Calculated properties

| compound | space group | case | functional | remark | result |
|---|---|---|---|---|---|
| Hf(NEtMe)4 adsorbed on dried amorphous SiO2, with strained, exposed Si and 1.4 free OH per nm² | - | coverage 0.69 per nm², intact | r2SCAN+rVV10 | one small patch, and a learned potential made the glass; the surface is metastable, as it has a lower form; at best metastable, as a reacted form is lower in r2SCAN+rVV10 | net Bader charge on the adsorbate 0.09 e; vacuum level shift on adsorption -0.82 eV |
| amorphous Al2O3 surface bearing 7.2 OH groups per nm² | - | reaction [CH3O3S]* + MoCl5 → Cl* + [CH3O3S]MoCl4 at a full inhibitor layer of methanesulfonic acid (bound by MeSO3H + OH* → CH3SO3* + H2O; 3.6 per nm²), less one molecule per cell,, 1.11 nm² cell | r2SCAN+rVV10 | not checked against measurements; one patch of a glass that a learned potential made; the slab has a lower form | reaction energy (from the separated reactants to the separated products) 0.59 eV |
| a-Ga-Zn-O (cation ratio Ga:Zn = 2:1) | - | O atom (bonded to 1 Ga and 2 Zn; 3.22 Å from the defect) at an O vacancy holding one H (charge -1; as H on metal; the missing O was bonded to 2 Ga and 1 Zn; nearest metals Ga at 1.4 Å, Zn at 1.5 Å, Ga at 2.1 Å, Zn at 3.1 Å and Ga at 3.3 Å) | DFT-r2SCAN | such values missed their lab check; a learned potential made the glass; metals trap two of the electrons, and in HSE06 such forms are almost never as stable as charge +1 | quadrupole coupling C_Q of ¹⁷O 5.34 MHz; field-gradient asymmetry η 0.27 |
| gaseous GaH2(NMe3) | - | name: dihydrido(trimethylamine)gallium | ωB97M-V//ωB97X-D3(BJ) | - | change in the cation's energy on relaxing from the neutral's geometry -1.06 eV |
| monoclinic HfO2 | - | complex of carbon substituting for oxygen and carbon substituting for oxygen (CO–CO), in its lowest form at each charge | DFT-HSE06 | the supercell may bias an open shell's anisotropy; not checked against measurements | lowest principal value of the elastic dipole (positive if it expands the crystal) (charge +1, Fermi level at the valence band top) -1.9 eV; middle principal value of the elastic dipole (positive if it expands the crystal) (charge +1, Fermi level at the valence band top) 1.9 eV; highest principal value of the elastic dipole (positive if it expands the crystal) (charge +1, Fermi level at the valence band top) 7.9 eV |
| Rh | Fm-3m | free-standing 1.76 nm thick (111) film, 8 atomic layers, with 8 F atoms/nm² adsorbed in an ordered layer on the top face | RPBE on rescaled r2SCAN geometries | this method missed its lab check on elements' work functions | work function (mean of the top and bottom faces) 5.77 eV |
| reaction HCl + Si(OH)3(OHfF3) → Si(OH)4 + HfF3Cl in aqueous solution | - | undissociated molecules at 1 mol/L in pure water, no explicit solvent | DLPNO-CCSD(T)/CBS//B3LYP-D4 plus ωB97M-V/SMD solvation | checked against only a few measurements | Gibbs energy of reaction at 25 °C -5.3 kJ/mol |
| gas-phase dissociation In(allyl)Me2 → InMe2 + allyl | - | - | r2SCAN-D4//ωB97X-D3(BJ) | not checked against measurements | bond dissociation energy at 0 K 1.79 eV |
| amorphous In-Ga oxide (In:Ga = 1:1) | - | In atom (bonded to 5 O; 3.87 Å from the defect) at an O vacancy holding one H (charge -1; as H on metal; the missing O was bonded to 4 In; nearest metals In at 2.1 Å, In at 2.3 Å, In at 2.3 Å, In at 2.6 Å and Ga at 3.1 Å) | LAK on r2SCAN geometries | such values missed their lab check, which had only other elements; a learned potential made the glass; it may ionize in a larger cell; metals trap two of the electrons, and in HSE06 such forms are almost never as stable as charge +1 | quadrupole coupling C_Q of ¹¹⁵In -121 MHz |
| wurtzite GaN with 33.3% La on the cation sublattice | - | (0001) film at -2% biaxial strain, one quasi-random Ga32La16N48 cell | r2SCAN+rVV10 | - | volume per cation site 27.53 Å³; c/a ratio 1.672; mean internal parameter u 0.3719; mean in-plane stress (positive if tensile) -4.0 GPa |
| the gas-phase dissociative ionization e⁻ + BMeF → BMe + F⁺ + 2 e⁻ | - | - | CCSD(T)//ωB97X-D3(BJ) | not checked against measurements | thermochemical threshold energy at 0 K 23.18 eV |
| Cl adsorbed on clean Cu(110), coverage 2.8 nm⁻² | - | reaction Cl(g) → Cl(surface), 0.72 nm² cell | r2SCAN+rVV10 | this method missed its lab check | mean reaction energy (from zero up to this coverage) -3.87 eV |
| a-InGaZnO (In:Ga:Zn = 1:2:1) | - | Ga atom (neighbours O at 1.86, 1.91, 1.91, 2.03 and 2.20 Å; nearest metal Zn at 2.87 Å; 2.96 Å from the defect) at interstitial H (charge 0; as H on metal; nearest metals Zn at 1.9 Å, Ga at 2.7 Å, Ga at 3.0 Å, Ga at 3.2 Å and Zn at 3.4 Å) | HSE06 on r2SCAN geometries | a learned potential made the glass; the structure isn't a minimum in HSE06; this form is never the stable one in HSE06 | net s spin on the atom (in its PAW sphere) -0.001 electrons; net p spin on the atom (in its PAW sphere) -0.002 electrons; net d spin on the atom (in its PAW sphere) 0.000 electrons |
| amorphous TiO2 surface bearing 4.1 OH groups per nm² | - | reaction OH* + aniline → NHPh* + H2O, 1.46 nm² cell, gas at 10 Pa | transition-state theory on rev-vdW-DF2//r2SCAN+rVV10 | not checked against measurements; one patch of a glass that a learned potential made | Arrhenius activation energy of desorption of the gaseous product (250 °C) 0.59 eV; log10 of the rate constant of desorption of the gaseous product in s⁻¹ (250 °C) 9.9 |
| the gas-phase dissociation nacnac → CH3NC(CH3)CHCCH3 + NMe | - | parent molecule: the neutral radical of the N,N'-dimethyl-2,4-pentanediiminato ligand | r2SCAN-D4//ωB97X-D3(BJ) | not checked against measurements | bond dissociation energy at 0 K 3.94 eV |
| hydroxylated (010) surface of β-Ga2O3 with OH densities of 5.8 nm⁻² (terminal) and 5.8 nm⁻² (bridging) | - | Si atom (in C3H9Si; bonded to 3 C, and to O of the surface) of the adsorbed product of the step O-H* + SiMe3(NMe2) → O-SiMe3* + HNMe2, coverage 0.73 per nm² | PBEsol ΔSCF on r2SCAN+rVV10 geometries | its lab check passed, but had no case like this; the product may have lower forms | core-level Si 2p3/2 binding energy (from the vacuum level of the adsorbate-free surface, calibrated to one measured line) 105.37 eV |
| bulk ZnCl2 | Pna21 | etch reaction ZnCl2(s) + 2 CH3OH(g) → Zn(OCH3)2(g) + 2 HCl(g) | RPBE//r2SCAN+rVV10 | only r2SCAN+rVV10 has a lab check's verdict | overall reaction energy per atom removed 2.49 eV |
| aqueous Si–N bond cleavage in SiF3-NHSiH3 (Si3N4 cluster model) by H2O with the assistance of H3PO4 | - | 3 further explicit waters, etchant at 1 mol/L, associative path | ωB97M-V/SMD//B3LYP-D4 | this method missed its lab check | Gibbs energy of the reactant complex relative to the separated reactants (25 °C) 19.1 kJ/mol; Gibbs energy of the first intermediate relative to the separated reactants (adduct, 25 °C) 10.9 kJ/mol; Gibbs energy of the second transition state relative to the separated reactants (2 H transfers, 25 °C) 39.0 kJ/mol; Gibbs energy of the second intermediate relative to the separated reactants (adduct, 25 °C) -15.3 kJ/mol; Gibbs energy of the third transition state relative to the separated reactants (Si-O forms, 25 °C) 2.4 kJ/mol; Gibbs energy of the third intermediate relative to the separated reactants (adduct, 25 °C) -28.1 kJ/mol |
| wet-etch step in which aqueous HF2⁻ breaks the Ge-Si bond of Ge(OSiH3)2(SiH3)-SiH3 (cluster model for SiGe with native oxide on top) | - | 3 further explicit waters, etchant at 1 mol/L, an alternative to the lowest path found, associative path | ωB97M-V/SMD//B3LYP-D4 | this method missed its lab check; rough, as a constrained structure stands in for a saddle; ωB97M-V's barriers for Ge and SiGe are far above those from measured etch rates | Gibbs energy barrier at 25 °C (largest rise from the reactants or any minimum reached first) 153.3 kJ/mol |
| O adsorbed on clean Pt(111), coverage 30.0 nm⁻² | - | 0.80 nm² cell | r2SCAN+rVV10 | a rebuilt layer, which a real surface needn't reach; r2SCAN+rVV10's magnetism here may be an artefact | number of broken back bonds in the cell 42 |
| gas-phase reaction TiCl3(NC4H8) → TiCl3 + NC4H8 | - | NC4H8: pyrrolidino | a collision-limit estimate on r2SCAN-D4//PBE0-D3(BJ) | not checked against measurements | log10 of an upper bound on the high-pressure rate constant in s⁻¹ (200 °C) -14.7; log10 of an upper bound on the high-pressure rate constant in s⁻¹ (300 °C) -8.8; log10 of an upper bound on the high-pressure rate constant in s⁻¹ (400 °C) -4.6 |
| Hf2NiP | P21/m | r2SCAN structure, axes b < a < c | HSE06 + Boltzmann transport with a constant mean free path | the same calculation in r2SCAN missed its lab check; a component's sign depends on the scattering that is assumed; so anisotropic that a polycrystal's value can lie far from the mean | ordinary weak-field Hall coefficient at 295 K (negative if electron-like) (averaged over directions) 4.76 ×10⁻¹⁰ m³/C |
| 2-atom cobalt cluster on the (111) surface of silicon, each top Si atom capped by one H | - | lowest form found, including any reaction with the surface | r2SCAN+rVV10 | it reacts with the surface, and a lower structure may well be missing | shortest Co-Co distance within the cluster 2.59 Å; shortest distance to a surface H atom 1.65 Å; net Bader charge on the cluster -0.28 e; net Hirshfeld spin moment on the cluster 1.7 μB; adhesion energy against the free cluster frozen in this shape (positive if bound) 4.63 eV |
| rock-salt HfC | Fm-3m | - | rev-vdW-DF2 | not checked against measurements | harmonic free energy of formation at 200 °C -1.020 eV/atom; harmonic free energy of formation at 300 °C -1.016 eV/atom; harmonic free energy of formation at 400 °C -1.013 eV/atom |
| gaseous MoF2Cl3⁻ | - | triplet, anion of: trichlorodifluoromolybdenum | ωB97X-D3(BJ) | - | largest Cl-Mo-F angle 119 degrees; F-Mo-F angle 121 degrees |
| a-InGaZnO (In:Ga:Zn = 2:1:1) with one O atom replaced by N | - | charge 0, with N bonded to In at 2.18 Å, In at 2.20 Å, In at 2.20 Å, Zn at 2.22 Å | DFT-r2SCAN | a learned potential made the glass | Bader charge of that N -1.20 e |
| N2O adsorbed on the clean TiN(100) surface | - | coverage 0.86 per nm², intact | r2SCAN+rVV10 | at best metastable, as a reacted form is lower in r2SCAN+rVV10 | net Bader charge on the adsorbate -1.05 e; work function change on adsorption 1.03 eV |
| polar orthorhombic ZrO2 (space group 29) with cation-site Pb at 3.12% and compensating O vacancies on 1.56% of the O sublattice | - | stress-free, one quasi-random Zr31PbO63 cell | DFT-HSE06 | not checked against measurements | lattice constant a 5.285 Å; lattice constant b 5.056 Å; lattice constant c 5.101 Å |
| Sr3Al2Sn2 | Immm | r2SCAN structure, axes a < b < c | LAK | - | ballistic conductance per area (across the (001) plane) 0.0528 ×10¹⁵ S/m²; ballistic conductance per area (across the (100) plane) 0.206 ×10¹⁵ S/m²; ballistic conductance per area (across the (010) plane) 0.183 ×10¹⁵ S/m²; ballistic conductance per area (across the (110) plane) 0.201 ×10¹⁵ S/m²; ballistic conductance per area (across the (101) plane) 0.202 ×10¹⁵ S/m²; ballistic conductance per area (across the (011) plane) 0.178 ×10¹⁵ S/m² |
| gaseous CHFBr | - | name: bromofluoromethyl radical | r2SCAN-D4//ωB97X-D3(BJ) | not checked against measurements | vertical ionization energy 9.08 eV; vertical electron affinity -0.01 eV; adiabatic electron affinity 1.19 eV; anion vertical detachment energy 2.29 eV |
| polar o-phase (Pca21) Hf0.5Zr0.5O2 (001) layer between two grounded Co-terminated CoSi2 (001) contacts | - | 8 cation planes thick, ordered alloy, fluorite-type CoSi2 strained to fit the film, abrupt single-domain model, polarization counted from cubic fluorite, polarized from bottom to top, with one O moved from the film's outermost layer into the electrode at the top interface, one per 53 Å², neutral cell, planes counted from the interface that the polarization points away from | r2SCAN+rVV10 | not checked against measurements; the electrode is strained by up to 5.1% | out-of-plane polar cation-anion offset in cation plane 2 0.34 Å; out-of-plane polar cation-anion offset in cation plane 3 0.35 Å; out-of-plane polar cation-anion offset in cation plane 4 0.35 Å; out-of-plane polar cation-anion offset in cation plane 5 0.35 Å; out-of-plane polar cation-anion offset in cation plane 6 0.36 Å; out-of-plane polar cation-anion offset in cation plane 7 0.38 Å |
| sinoite (Si2N2O) | - | complex of antisite oxygen on the nitrogen sublattice and hydrogen in an interstitial position (O_N–H_i), charge -1, spin 1/2, about C1 symmetry, nucleus: N with 3 Si at 1.72 to 1.81 Å, 3.58 Å from the atom with the most spin | DFT-HSE06 | this charge is never the stable one | isotropic ¹⁴N hyperfine coupling a 14.0 MHz; axial ¹⁴N hyperfine coupling b (A∥ = a + 2b) 0.79 MHz; quadrupole coupling eQVzz/h of ¹⁴N -2.45 MHz; field-gradient asymmetry η 0.16; net spin on the atom (in its Voronoi cell) 0.029 electrons; net s spin on the atom (in its PAW sphere) 0.004 electrons |